- LiAgI2O6 [P3]: GGA-PBE V/N 16.9 A^3/atom
- Mg4AlInB12 [Immm]: r²SCAN electronic DOS in a window of about ±0.4 eV centered on the Fermi energy 0.152 states/eV per atom
- CaCd2As2(11-20) surface [P-3m1], 8.7 Å thick: WC conduction band minimum below the vacuum level 3.61 eV
- Ru4AsP [P4mm], germanium-for-arsenic substitution, 1 out of 4: GGA-PBEsol electronic DOS in a window of about ±0.4 eV centered on the Fermi energy 1.010 states/eV per atom